Computed values

crystal  space group  system  theory  computed bandgap [eV]
Cd3MnTe4  No. 25  ε_biax = +4.5% in the (001) plane, all other strains zero  DFT (r2SCAN)  1.1
NbW2MoSe8  No. 25  +1.5% (010) biaxial strain  DFT-PBEsol  0.0
Zr2GeSiO8  No. 82  -  DFT-PBE  3.9
ZrTiSi4  No. 38  ε_biax = +3% in the (001) plane, all other strains zero  DFT (r2SCAN)  0.0
CsKHfF6  No. 156  constrained to the CsRbHfF6 lattice  HSE06@PBE  9.4
K2LiFeH6  No. 123  -  DFT-PBE  0.0
Li2VNbO6  No. 38  -  hybrid DFT (HSE06)  3.7
Pd2GeSi  No. 31  -0.75% uniaxial deformation along [001]  DFT-PBEsol  0.0
Ag2ReMoO6  R-3  -  DFT-PBE  0.0
Zn3Ga2O6  No. 160  -  TPSS  0.9
Ga2AlPAs2  No. 156  -  PW91  0.7
PbSrHf2O6  No. 123  pressurized to 3 GPa  WC  3.1